Computed values

Task: estimate the r2SCAN+rVV10 result for monoclinic Cs$_{8}$H$_{8}$OS$_{4}$Se$_{3}$ [Pm] (non-spin-polarized).
Answer: V/N 25.7 A^3/atom

Task: estimate the r2SCAN+U result for KNaCu2O4 [Pmmn].
Answer: V/N 14.9 A^3/atom